{"compound": "RuCoIr6", "space_group": "P4/mmm, tetragonal", "method": "PET-OMat-S (machine-learned potential)", "second-order elastic constant C44 [GPa]": 237.5, "frequency of the highest optical mode at Γ in the computed cell [cm⁻¹]": 223.4, "Hill-averaged Poisson ratio": 0.226, "longitudinal sound velocity v_l (polycrystalline) [km/s]": 5.368, "polycrystalline shear wave velocity [km/s]": 3.193, "Debye characteristic temperature from elastic data [K]": 436.8}